Crystal  System  Functional  Remark  Result
Ga2O3 in the amorphous state  Ga atom (bonded to 5 O at 1.81 to 2.15 Å), defect-free, quenched sample 3  r2SCAN  such values missed their lab check; a learned potential made the glass  C_Q (e²qQ/h) of ⁷¹Ga -24.0 MHz; EFG asymmetry parameter η 0.76
amorphous InGaZnO4 with a low mass density of 4.75 g cm⁻³  Ga atom (bonded to 4 O; 3.16 Å from the defect) at an O vacancy (charge +2; the missing O was bonded to 1 In and 2 Ga; nearest metals In at 2.0 Å, Ga at 2.7 Å, Ga at 3.0 Å, Ga at 3.2 Å and Ga at 3.7 Å)  HSE06 on r2SCAN geometries  such values missed their lab check; a learned potential made the glass; includes a lasting rearrangement of the glass  C_Q (e²qQ/h) of ⁷¹Ga 22.6 MHz
amorphous InGaZnO_x (In/Ga/Zn molar ratio 1/2/1)  Ga atom (bonded to 4 O and 1 H; to 4 O without the defect; 2.06 Å from the defect) at an O vacancy holding two H (charge +2; as one H on metal and a hydroxyl; the missing O was bonded to 2 In, 1 Ga and 1 Zn; nearest metals Zn at 2.0 Å, Ga at 2.1 Å, In at 2.5 Å, In at 2.9 Å and Ga at 3.2 Å)  r2SCAN  such values missed their lab check; a learned potential made the glass  C_Q (e²qQ/h) of ⁷¹Ga -14.1 MHz; EFG asymmetry parameter η 0.67
amorphous Ga-Zn mixed oxide with a molar Ga-to-Zn ratio of 5:1  Ga atom (bonded to 5 O; 2.61 Å from the defect) at an O vacancy holding two H (charge 0; as two H on metals; the missing O was bonded to 2 Ga and 2 Zn; nearest metals Zn at 1.8 Å, Ga at 2.0 Å, Ga at 2.1 Å, Zn at 2.3 Å and Ga at 3.3 Å)  r2SCAN  such values missed their lab check; a learned potential made the glass  C_Q (e²qQ/h) of ⁷¹Ga 23.2 MHz; EFG asymmetry parameter η 0.63
amorphous InGaZnO_x (In/Ga/Zn molar ratio 1/3/2)  Ga atom (bonded to 4 O; 2.86 Å from the defect) at interstitial H (charge -1; as a hydroxyl; nearest metals Ga at 2.4 Å, Zn at 2.7 Å, Ga at 2.9 Å, In at 3.1 Å and In at 3.2 Å)  LAK on r2SCAN geometries  such values missed their lab check; a learned potential made the glass; metals trap two of the electrons, and in HSE06 such forms are almost never as stable as charge +1; includes a lasting rearrangement of the glass  C_Q (e²qQ/h) of ⁷¹Ga -16.6 MHz
amorphous In-Ga-Zn oxide (In:Ga:Zn = 1:4:1)  Ga atom (bonded to 5 O and 1 H; to 6 O without the defect; 1.99 Å from the defect) at an O vacancy holding one H (charge +1; as H on metal; the missing O was bonded to 3 Ga; nearest metals Ga at 1.8 Å, Ga at 2.0 Å, Ga at 2.1 Å, Ga at 2.8 Å and Ga at 3.4 Å)  r2SCAN  such values missed their lab check; a learned potential made the glass  C_Q (e²qQ/h) of ⁷¹Ga 16.3 MHz; EFG asymmetry parameter η 0.78
amorphous In-Ga mixed oxide with a molar In-to-Ga ratio of 1:5  Ga atom (bonded to 4 O at 1.86 to 1.91 Å), defect-free, quenched sample 1  r2SCAN  such values missed their lab check; a learned potential made the glass  C_Q (e²qQ/h) of ⁷¹Ga 12.3 MHz; EFG asymmetry parameter η 0.06
amorphous InGaZnO_x (In/Ga/Zn molar ratio 2/1/1)  Ga atom (bonded to 4 O; 2.35 Å from the defect) at interstitial H (charge -1; as H on metal; nearest metals In at 1.8 Å, Ga at 2.4 Å, In at 2.6 Å, In at 3.2 Å and Zn at 3.4 Å)  r2SCAN  such values missed their lab check; a learned potential made the glass; usually not the lowest form at this charge; includes a lasting rearrangement of the glass  C_Q (e²qQ/h) of ⁷¹Ga -14.0 MHz; EFG asymmetry parameter η 0.24